{"compound": "Mg2HgCdSe4", "space_group": "I-42m", "system": "(110) surface, ending in HgCdSe2 over Mg2Se2, from the bulk band edges", "method": "DFT-HSE06", "E_vac − E_VBM [eV]": 6.63}
{"compound": "BaCo₂V₂O₈ (1 1 2) surface", "space_group": "I4₁/acd", "system": "terminated by half a layer of O, with O, half a layer of Ba₂O₂, V, Co, half a layer of O and O beneath, from the bulk band edges", "method": "r2SCAN+U", "E_vac − E_VBM [eV]": 6.67}
{"compound": "YPS (1 0 0) surface", "space_group": "Pnma", "system": "P-terminated, with YS beneath, from the bulk band edges", "method": "DFT-r2SCAN", "E_vac − E_VBM [eV]": 4.43}
{"compound": "AgGaSeS (1 1 1̄) surface", "space_group": "Cc", "system": "Ag-terminated, with S beneath, from the bulk band edges", "method": "DFT-r2SCAN", "E_vac − E_VBM [eV]": 5.53}
{"compound": "Pb₃ZrTi₂O₉ (1 0 0) surface", "space_group": "Pmm2", "system": "Pb₃O₃-terminated, with ZrTi₂O₆ beneath, from the bulk band edges", "method": "DFT-r2SCAN", "E_vac − E_VBM [eV]": 4.93}
{"compound": "Bi₃AsSe₃ (0 0 1) surface", "space_group": "P2₁/m", "system": "Se-terminated, with BiAs beneath, from the bulk band edges", "method": "r2SCAN+rVV10", "E_vac − E_VBM [eV]": 4.83}
{"compound": "wollastonite (CaSiO3)", "space_group": "P-1", "system": "(010) surface, ending in Si over CaO, from the bulk band edges", "method": "DFT-r2SCAN", "E_vac − E_VBM [eV]": 5.88}
{"compound": "Ca₃CrN₃ (0 1 0) surface", "space_group": "Cmcm", "system": "Ca-terminated, with Ca₂N₃ beneath, from the bulk band edges", "method": "DFT-HSE06", "remark": "The ionisation energy lies outside the usual range, so it may be wrong", "E_vac − E_VBM [eV]": 2.34}